Simulation summary

a single Ru adatom at a B step (with a triangular microfacet), with Ge in every third site of its edge, of Ru(0001) was studied in PBEsol (remark: the same calculation in r2SCAN+rVV10 missed its lab check on barriers; the adatom is metastable, as it's lower once it enters or rearranges the surface; functionals disagree on its spin; the added element's arrangement is assumed), where its hopping activation energy on the upper side of the step, on the terrace equals 0.888 eV, its E<sub>d</sub> for hopping along the lower side of the step edge equals 0.754 eV, its descent saddle-point energy for the hop mechanism, relative to the upper-edge adsorption site equals 0.683 eV, its ES barrier for descent by hopping, E<sub>saddle</sub>(step) − E<sub>saddle</sub>(terrace) equals 0.253 eV, its E<sub>ex</sub> for descent of the step (from the upper edge) equals 0.071 eV and its excess energy of the exchange-descent transition state over the terrace-diffusion transition state equals -0.359 eV.

Within RPBE, one adsorbed Cu atom at a B-type step (triangular microfacet) of Cu(111) with an alternating Cu–Ta step edge (remark: the same calculation in r2SCAN+rVV10 missed its lab check on barriers; the adatom is metastable, as it's lower once it enters or rearranges the surface; the added element's arrangement is assumed) is found to have a hopping activation energy on the upper side of the step, on the terrace of 0.036 eV, an E<sub>d</sub> for hopping along the lower side of the step edge of 0.548 eV, a descent saddle-point energy for the hop mechanism, relative to the upper-edge adsorption site of 0.114 eV, an ES barrier for descent by hopping, E<sub>saddle</sub>(step) − E<sub>saddle</sub>(terrace) of -0.230 eV, an E<sub>ex</sub> for descent of the step (from the upper edge) of 0.082 eV and an excess energy of the exchange-descent transition state over the terrace-diffusion transition state of -0.262 eV.

Within r2SCAN+rVV10, one adsorbed Rh atom at a B-type step (triangular microfacet) of Rh(111) with an alternating Rh–Bi step edge (remark: this method missed its lab check on barriers; the slab's magnetism may be an artefact; the added element's arrangement is assumed) is found to have a hopping activation energy on the upper side of the step, on the terrace of 0.172 eV.

one adsorbed Ir atom at a B-type step (triangular microfacet) of Ir(111) with an alternating Ir–Al step edge was studied in RPBE (remark: the same calculation in r2SCAN+rVV10 missed its lab check on barriers; the adatom is metastable, as it's lower once it enters or rearranges the surface; the added element's arrangement is assumed), where its hopping activation energy on the upper side of the step, on the terrace equals 0.304 eV, its E<sub>d</sub> for hopping along the lower side of the step edge equals 0.782 eV, its descent saddle-point energy for the hop mechanism, relative to the upper-edge adsorption site equals 0.707 eV, its ES barrier for descent by hopping, E<sub>saddle</sub>(step) − E<sub>saddle</sub>(terrace) equals -0.118 eV, its E<sub>ex</sub> for descent of the step (from the upper edge) equals 0.198 eV and its excess energy of the exchange-descent transition state over the terrace-diffusion transition state equals -0.627 eV.